DFT results

With r2SCAN+rVV10, we obtain for a surface N atom (bonded to 2 Si, and to Hf of the adsorbate; 1.4 Å below the adsorbate-free surface's top heavy atom) beside the adsorbed product of the step N-H* + Hf(OMe)4 → N-Hf(OMe)3* + MeOH on β-Si3N4(0001) surface with 6.0 NH2 and 6.0 NH groups per nm² (at a coverage of 0.67/nm²) (remark: the product may have lower forms) a smallest bonded N–Si distance of 1.68 Å, a longest N–Si bond of 1.69 Å and a distance from surface N to the bonded Hf atom of the adsorbate of 2.17 Å.

With a collision-limit estimate on ωB97M-V//PBE0-D3(BJ), we obtain for the gas-phase reaction ZrF4(SMe2) → ZrF4 + Me2S (remark: not checked against measurements) a maximum possible log10 k∞ at 200 °C, k∞ in s⁻¹ of 9.8, a maximum possible log10 k∞ at 300 °C, k∞ in s⁻¹ of 11.1 and a maximum possible log10 k∞ at 400 °C, k∞ in s⁻¹ of 12.0.

Calculations on YCp3 adsorbed on bare Cu(111) (coverage 1.14 × 10¹⁴ cm⁻², molecular state) with r2SCAN+rVV10 yield a shortest bond from adsorbate C to surface Cu of 2.58 Å and a largest Δr(Y–C) upon adsorption of -0.039 Å.

Calculations on the C_O-Sc_Hf associate in monoclinic HfO2 [P2_1/c, no. 14] (defect charge +2, O site with CN = 3, C1 point symmetry) with r²SCAN yield a shortest C–O bond length at the defect of 1.369 Å and a total spin moment m_spin of 1 μB.

Calculations on the etch reaction NiCl2(s) + en(g) → NiCl2(en)(g) (en = ethylenediamine) of bulk crystalline NiCl2 [R-3m] with r2SCAN+rVV10 yield a total reaction energy per atom removed of 0.23 eV.

Calculations on Ga_Y in YAG (Y3Al5O12) with HSE06 (remark: a charge may not be stable) yield a highest thermodynamically stable charge state of 3 e.

With HSE06 on r2SCAN+rVV10 geometries, we obtain for (Be, O)-codoped zb-GaN (Be on 2.08% of cation sites, O on 2.08% of anion sites) (0 GPa, Ga47BeN47O quasirandom supercell, single configuration) (remark: not checked against measurements) a valence-band-edge shift from the wurtzite phase, referenced to the anions of 0.01 eV and a conduction band edge position relative to the wurtzite conduction band edge, aligned at the anions of -0.19 eV.

Calculations on a C atom (in C4H10Al; bonded to 3 H and C; one of 2 alike) of the adsorbed product of the step N-H* + AlEt3 → N-AlEt2* + C2H6 on AlN(10-10) slab with each top Al terminated by a single NH2 and each top N by a single H (at a coverage of 1.08/nm²) with r2SCAN ΔSCF on r2SCAN+rVV10 geometries (remark: not checked against measurements; the product may have lower forms) yield a ΔEB(C 1s) relative to C bound to 3 H and C in the free Al(C2H5)3 molecule of -1.40 eV, an initial-state part of the C 1s shift (relative to C bonded to 3 H and C in gaseous AlEt3) of -0.30 eV and a final-state (screening) part of the C 1s shift (relative to C bonded to 3 H and C in gaseous AlEt3) of -1.10 eV.

With rev-vdW-DF2, we obtain for the reaction SiI2N(C(CH3)(NCH3))(CH3)* → Me-amd* + SiI2* on Ni/Si-terminated NiSi(111) (Me-amd: N,N'-dimethylacetamidinate) (remark: not checked against measurements; the surface itself rearranges; a bond is so stretched that an adsorbate may be little more than its pieces) a ΔrE for separately adsorbed species of -0.39 eV.

Calculations on the VO3Cl²⁻ ion in water solution (singlet tetrahedral complex) with ωB97M-V/SMD//B3LYP-D4 with no outer waters yield a HOMO energy level (E_HOMO) of -9.329 eV, a lowest unoccupied MO energy (orbital may be spatially diffuse) of 0.884 eV, a continuum solvation free energy ΔG_solv of -903.6 kJ/mol and a dipole moment about the center of mass of 4.55 D.

With r²SCAN, we obtain for the Σ19 (32-50)[0001] symmetric tilt grain boundary in hcp Hf (remark: may depend on the cell's size) a closest Hf-Hf approach of 2.84 Å.

With TASK on r2SCAN geometries, we obtain for Ge (Fd-3m) with Bi on 1.85% of the Ge sites (8.1×10²⁰ cm⁻³) (periodic array of neutral dopants, at the undoped r2SCAN lattice, no spin-orbit coupling, conduction band edge taken at L) (remark: not checked against measurements) a Γ-valley energy relative to the conduction band minimum in the undoped host of -0.077 eV and an energy separation of the Δ valley at 0.81 ΓX from the conduction band edge in the undoped material of 0.439 eV.

With r2SCAN+rVV10//rev-vdW-DF2, we obtain for the dissociation of adsorbed BH2Cl into adsorbed BH2 and Cl on W(110) (remark: the same calculation in rev-vdW-DF2 missed its lab check) an intrinsic activation energy of the surface step, from the adsorbed reactant of 0.19 eV and a transition-state energy relative to the gas-phase reactant of -3.02 eV.

With ωB97X-D3(BJ), we obtain for gaseous Co(OMe)⁻ (quartet, anion of: methoxocobalt) a zero-point energy EZP of 1.078 eV, a lowest harmonic vibrational frequency of 69 cm⁻¹ and a maximum harmonic vibrational wavenumber of 2925 cm⁻¹.

Calculations on solid Zr(C7H13N2)2(NMe2)2 (C7H13N2 has SMILES CN=C(C)C=C(C)[N-]C) (molecular solid, P21/c, 4 f.u. per primitive cell) with PBE0-D4//rev-vdW-DF2 (remark: the same calculation in rev-vdW-DF2 missed its lab check on differences between like compounds) yield an E_sub (no ZPE or thermal corrections) of 110.5 kJ/mol, a sublimation enthalpy at 298 K from the static energy with a −2RT correction of 105.6 kJ/mol and a dispersion component (D4) of the static energy of sublimation of 133.0 kJ/mol.

With harmonic transition-state theory on optB88-vdW//rev-vdW-DF2, we obtain for the reaction Ni(CH2CHCH2)2* → Ni(CH2CHCH2)* + CH2CHCH2* on Ni-terminated δ-Ni2Si(100) (axes b < a < c) (remark: the same calculation in rev-vdW-DF2 missed its lab check on barriers) a log₁₀ of the forward rate constant kf (s⁻¹) at 200 °C of 11.7, a log₁₀ of the forward rate constant kf (s⁻¹) at 300 °C of 11.9, a log₁₀ of the forward rate constant kf (s⁻¹) at 400 °C of 12.1, a log10 of the reverse reaction rate per site in s⁻¹ at unit coverages and 300 °C of 6.7 and a log₁₀ of the surface reaction probability per collision from the gas phase at 300 °C of 0.0.